First-principles data

| Formula | Method | Remark | log10 of the reactive sticking coefficient at 300 °C |
|---|---|---|---|
| Al(CH$_{3}$)I$_{2}$(ads) → Al(CH$_{3}$)I(ads) + I(ads) on the Mo(110) surface | harmonic transition-state theory on optB88-vdW//rev-vdW-DF2 | the same calculation in rev-vdW-DF2 missed its lab check on barriers; the path may not begin at the reactant's pose | 0.0 |